Li2MgRhO4 (P2/m) was studied in DFT (r2SCAN), where its interband ε2 (3 eV) equals 2.2 and its interband ε2 (5 eV) equals 5.7.